Q: What does r2SCAN give for the recoil ejection of RuO from the surface of (0001) surface of ruthenium, initially bare, with 11.9 oxygen atoms added per square nanometer (whole-group outward normal kick of RuO (shared ligands counted), surface bonds 9 Ru-Ru + 2 Ru-O + 2 O-Ru, Ru depth 1.20 Å below the highest atom, 0.76 nm² cell at 0 K)?
A: The mean d_Ru-Ru to the surface prior to the kick is 2.69 Å, the mean ruthenium-oxygen bond length to the surface before the kick is 1.98 Å, the mean oxygen-ruthenium bond length to the surface before the kick is 1.99 Å, the initial Ru-O bond length within the group is 1.98 Å, the Σq_Bader of the group before the kick is -0.03 e and the net atomic charge from Bader analysis of the Ru atom about to be kicked is 0.71 e.